Simulation summary

Compound; Space group; System; Method; Remark; Substitutional energy [eV]
GaNiZr4; I422, #97; Zn-on-Ni substitution, 1/4 substitution; DFT (r2SCAN); -; 0.23
wurtzite ZnO; P63mc; Rh substituting for Zn, 1 in 18; DFT (r2SCAN); -; 3.91
NiRhSi2; P4mm, #99; Co-on-Ni substitution, 1/8 substitution; hybrid DFT (HSE06); -; 1.02
Al2Cu3CoTi2; Pm, #6; Ga-on-Al substitution (5-fold site), 1/8 substitution; hybrid DFT (HSE06); -; 0.10
SrSi2-type barium disilicide; -; Ga-on-Si substitution, 1/16 substitution; DFT (r2SCAN); doubtful; -0.21
HgCd2Mg3S6; P3m1, #156; Li-on-Hg substitution, 1/4 substitution; DFT (r2SCAN); -; -1.03
GaIn5N6; R3, #146; P-on-N substitution (site 4 of 4), 1/12 substitution; WC; doubtful: it includes the strain energy of another functional's geometry; 0.62
alpha-lanthanum metaborate; -; As-on-O substitution (site 1 of 3), 1/36 substitution; SevenNet-0 (machine-learned potential); -; 7.10
GaAlP2; P3m1; Pb substituting for Al (site 3 of 4), 1 in 16; hybrid DFT (HSE06); doubtful: it includes the strain energy of another functional's geometry; 3.00
Al7AgPt5Ru2; Cm, #8; Ge-on-Al substitution (site 4 of 7), 1/21 substitution; DFT-PBEsol; -; 0.48
AuScCaSe3; P21/m, #11; In-on-Ca substitution, 1/4 substitution; r²SCAN+SOC; -; 3.62
Rh2CaSrGe2; P4mm, #99; Cd-on-Ca substitution, 1/4 substitution; MS0; doubtful: it includes the strain energy of another functional's geometry; 0.97
Ge5SSe3Te; R3m, #160; Ga-on-Ge substitution (next to 3 S), 1/20 substitution; DFT (LDA); -; -0.32
LaSc2O4; I41/amd; In substituting for Sc, 1 in 8; DFT-PBEsol; -; 2.40
calcium selenate (CaSeO4); Cmce, #64; S-on-O substitution (site 1 of 3), 1/16 substitution; optB86b-vdW; doubtful: it includes the strain energy of another functional's geometry; 2.69
SnZr2HfS8; P3m1, #156; Sb-on-S substitution (site 1 of 8), 1/24 substitution; rVV10; -; 2.06
SrCu2O2; I41/amd; P substituting for O, 1 in 20; DFT (r2SCAN); -; 3.82
L12 Rh3Ti; -; Hf-on-Ti substitution, 1/8 substitution; DFT (LDA); doubtful: it includes the strain energy of another functional's geometry; -0.36
Co3Si; P63/mmc; Hf substituting for Co, 1 in 18; DFT (r2SCAN); -; 0.08
SnPSe3; P21/c; Ga substituting for Sn, 1 in 8; DFT (r2SCAN); -; 0.92
In3RhIrTi3; P3, #143; Pt-on-Rh substitution, 1/6 substitution; DFT-PBEsol; -; -0.34
AlTi3C; R-3m, #166; W-on-Al substitution, 1/7 substitution; DFT (r2SCAN); -; 1.69
SbSeCl; P63mc, #186; Br-on-Se substitution, 1/18 substitution; PET-OMat-S+D3(BJ) (machine-learned potential); -; -0.54
AuScBa; P4/nmm, #129; Lu-on-Sc substitution, 1/8 substitution; DFT (r2SCAN); -; -0.06